DFT results

[MACE-MPA-0 (machine-learned potential)] Fe6AlSnC2 (Fm-3m): longitudinal speed of sound in a polycrystal = 6.781 km/s, transverse speed of sound in a polycrystal = 3.807 km/s, elastic Debye temperature = 565.4 K
[SCC-DFTB+LJ (tight binding)] C24H16S2 (P21/c), at 1 GPa (remark: doubtful): hole mass (harmonic mean over directions) = 5.872 m_e
[OFR2] HfZr2Rh3 (Immm): volume = 17.6 Å³/atom
[HSE06 hybrid DFT] Ga3Sc5N7P (P3m1), on the lattice of Ga3Al5N7P: calculated smallest direct gap = 0.919 eV
[PBEsol+DMFT] NbPt2S3Se3 (Cm): largest lasting moment of a d shell in the paramagnet = 0.093 μB, largest instantaneous moment of a d shell = 1.652 μB, mass enhancement of the quasiparticles = 1.039
[DFT-LDA] Ag3I2ClBr6 (C2/m) (remark: doubtful: it includes the strain energy of another functional's geometry): formation energy = -0.44 eV/atom
[DFT (PBEsol)] Sr2IrO4 (I4/mmm): magnetic moment = 0.00 μB/atom [experiment: Sr2IrO4 (I41/acd): saturation moment per atom = 0.0071 μB (polycrystal, 5 K, weak ferromagnet, moment at 70 kOe, vibrating sample magnetometer)]
[DFT (PBEsol)] RuCo6 (C2/m): volume = 10.8 Å³/atom
[DFT-LDA] γ-TeO2, +2.25% shear deformation between [010] and [100]: hole mass (harmonic mean over directions) = 3.740 m_e
[r2SCAN meta-GGA] NiPtCuAl3 (Pmm2): longest distance from Al to its first shell of neighbours = 2.979 Å
[r2SCAN meta-GGA] Na3In3Ga2N6 (P-6): density of states within about 0.4 eV of the Fermi level = 0.461 states/eV per atom
[r2SCAN meta-GGA] TaP (P-62m): density of states within about 0.2 eV of the Fermi level = 0.383 states/eV per atom
[r2SCAN meta-GGA] Yb2AgAuIn4 (Amm2) (remark: doubtful: the average over energy may be far from the value at the Fermi level itself, and can even change the other way): density of states within about 0.2 eV of the Fermi level = 2.092 states/eV per atom
[OFR2] Sr3Cu2Fe2O5S2 (I4/mmm): density of states within about 0.4 eV of the Fermi level = 0.332 states/eV per atom, spin polarisation near the Fermi level = -20.32 %, largest spin moment on one atom = 3.486 μB
[PET-OMat-S (machine-learned potential)] Cu3IrAl8 (Pm-3m): formation energy = -0.32 eV/atom
[DFT (PBEsol)] Ti4CoAu (P4/mmm): magnetic moment = 0.06 μB/atom